Simulation summary

[HSE06 on r2SCAN geometries] Zn₂SnO₄ (P₄₁₂₂), with 6.25% of Zn replaced by Ge (1.5 × 10^21 cm^-3), neutral dopant in a periodic supercell, site coordinated by 4 O, undoped r2SCAN lattice parameters, site symmetry 2, without SOC (remark: not checked against measurements; another form is close in energy, and other methods may prefer it): computed mean Ge s-like gap-state energy above the VB edge = 2.30 eV, computed minimum energy of the Ge s in-gap band above the VBM = 2.12 eV, computed E_top − E_VBM of the Ge s in-gap band = 2.37 eV, filling of the Ge s level in the gap = 100 %, Ge site projection of the Ge s impurity level in the gap = 31 %